Calculated properties

transition-state theory on rev-vdW-DF2//r2SCAN+rVV10 gives the reaction O-[C3H9Si]* + Ta(NtBu)(NMe2)3 → O-Ta(NtBu)(NMe2)2* + [C3H9Si]NMe2 (Ta(NtBu)(NMe2)3 = (tert-butylimido)tris(dimethylamido)tantalum) at a full inhibitor layer of (dimethylamino)trimethylsilane (bound by SiMe3(NMe2) + H* → SiC3H9* + C2H7N; 2.8 per nm²) on amorphous SiO$_{2}$ surface bearing 4.1 OH groups per nm² (1.45 nm² supercell, gas pressure 10 Pa) (remark: not checked against measurements; from a constrained structure, not a true saddle; one patch of a glass that a learned potential made; the slab has a lower form; with estimated vibrations) a lg(r$_{net}$ / s⁻¹) per site, competing pathways excluded, T = 150 °C of -30.6, a lg(r$_{net}$ / s⁻¹) per site, competing pathways excluded, T = 250 °C of -25.6 and a lg(r$_{net}$ / s⁻¹) per site, competing pathways excluded, T = 350 °C of -22.1.
transition-state theory on rev-vdW-DF2//r2SCAN+rVV10 predicts that the reaction C5H13O3Si* + H2 → C5H14O3Si + H* at a full inhibitor layer of trimethoxy(propyl)silane (bound by Si(nPr)(OMe)3 + H* → SiC5H13O2* + CH4O; 1.8 per nm²) on TiN(111), with a full layer of O in the places of the next N, and H on one O in three (1.62 nm² cell, gas at 10 Pa) (remark: r2SCAN+rVV10 missed its lab check on layers' densities and losses) has a lg(r$_{net}$ / s⁻¹) per site, competing pathways excluded, T = 150 °C of -26.7, a lg(r$_{net}$ / s⁻¹) per site, competing pathways excluded, T = 250 °C of -21.1, a lg(r$_{net}$ / s⁻¹) per site, competing pathways excluded, T = 350 °C of -17.3 and a lg(r$_{net}$ / s⁻¹) per site, competing pathways excluded, T = 450 °C of -14.5.
transition-state theory on ωB97M-V//r2SCAN+rVV10 gives the reaction O-H* + MoCp2H2 → O-MoH(C5H5)2* + H2 (MoCp2H2 = bis(cyclopentadienyl)dihydridomolybdenum) on amorphous HfO$_{2}$ surface bearing 6.7 OH groups per nm² (1.19 nm² supercell, gas pressure 10 Pa) (remark: r2SCAN+rVV10 missed its lab check on sticking probabilities; one patch of a glass that a learned potential made; with estimated vibrations) a lg(r$_{net}$ / s⁻¹) per site, competing pathways excluded, T = 150 °C of -14.3, a lg(r$_{net}$ / s⁻¹) per site, competing pathways excluded, T = 250 °C of -9.1, a lg(r$_{net}$ / s⁻¹) per site, competing pathways excluded, T = 350 °C of -7.2 and a lg(r$_{net}$ / s⁻¹) per site, competing pathways excluded, T = 450 °C of -6.1.
transition-state theory on r2SCAN+rVV10 gives the reaction MoCl5 → MoCl4* + Cl* at a full inhibitor layer of (dimethylamino)trimethylsilane (bound by SiMe3(NMe2) → SiC5H14N* + ½ H2; 2.2 per nm²) on pristine Ru(10$\bar{1}$0) (0.92 nm² supercell, gas pressure 10 Pa) (remark: not checked against measurements; r2SCAN+rVV10's magnetism here may be an artefact; the product can fall back, so it assumes a further step that takes 1 s; with estimated vibrations) a lg(r$_{net}$ / s⁻¹) per site, competing pathways excluded, T = 250 °C of -3.5, a lg(r$_{net}$ / s⁻¹) per site, competing pathways excluded, T = 400 °C of -2.7 and a lg(r$_{net}$ / s⁻¹) per site, competing pathways excluded, T = 550 °C of -2.1.
transition-state theory on r2SCAN+rVV10 predicts that the reaction MoF6 → MoF5* + F* at a full inhibitor layer of ethanol (bound by EtOH → C2H5O* + ½ H2; 6.7 per nm²), less one molecule per cell, on pristine W(110) (1.48 nm² supercell, gas pressure 10 Pa) (remark: not checked against measurements; each molecule is taken to wait as the bound ion; from a constrained structure, not a true saddle; the adsorbed precursor is ionized, so this holds only at about one per cell; the inhibitors move aside, over an unknown barrier; the reference layer relaxed to a lower form; the top may be a constrained point on the way into the layer; with estimated vibrations) has a lg(r$_{net}$ / s⁻¹) per site, competing pathways excluded, T = 250 °C of 3.5, a lg(r$_{net}$ / s⁻¹) per site, competing pathways excluded, T = 400 °C of 4.1 and a lg(r$_{net}$ / s⁻¹) per site, competing pathways excluded, T = 550 °C of 3.9.
transition-state theory on optB88-vdW//r2SCAN+rVV10 predicts that the reaction HfCl4 → HfCl4 (which only trades Cl with the surface, and is left with no bond to it) on Cl-covered Cu(100) (θ = 0.5 ML, fourfold hollow, c(2×2)) (1.01 nm² supercell, gas pressure 10 Pa) (remark: r2SCAN+rVV10 missed its lab check on sticking probabilities; a product has no bond to the surface, and might desorb; the product can fall back, so it assumes a further step that takes 1 s) has a lg(r$_{net}$ / s⁻¹) per site, competing pathways excluded, T = 150 °C of -8.9, a lg(r$_{net}$ / s⁻¹) per site, competing pathways excluded, T = 250 °C of -8.1, a lg(r$_{net}$ / s⁻¹) per site, competing pathways excluded, T = 350 °C of -8.6 and a lg(r$_{net}$ / s⁻¹) per site, competing pathways excluded, T = 450 °C of -9.1.